DFT results

| Crystal | Symmetry | System | Functional | Remark | Result |
|---|---|---|---|---|---|
| MgHgTe<sub>2</sub> | P3m1, No. 156 | - | PBEsol | doubtful: the gap is so narrow that the bands may be inverted | harmonic mean of the directional hole effective masses 0.113 m₀ |
| Al<sub>3</sub>P<sub>2</sub>As | P3m1, No. 156 | +0.5% [0001] uniaxial strain | PBE+D3(BJ) | - | calculated band gap 1.34 eV |
| Ba<sub>2</sub>ZrTiO<sub>6</sub> | P4/mmm, No. 123 | - | PBEsol | doubtful | harmonic mean of the directional hole effective masses 1.176 m₀ |
| SiGe | R-3m | +1.5% uniaxial strain along [0001] | PET-OMAD-S (machine-learned potential) | - | atomic volume 21.4 Å3/atom |